Calculated properties

With r2SCAN+rVV10, we obtain for Ge₂S₃ [Cmcm, #63] a crystal density of 3.28 g/cm^3 and a cohesive energy Ec of 3.82 eV/atom.
Calculations on Cu₃AlAs₂ [C2/m, #12] with r2SCAN+rVV10 yield a crystal density of 6.00 g/cm^3, a decomposition energy (negative if stable) of 34 meV/atom, a cohesive energy Ec of 3.88 eV/atom and a density of states at the Fermi level of 0.17 per eV per atom.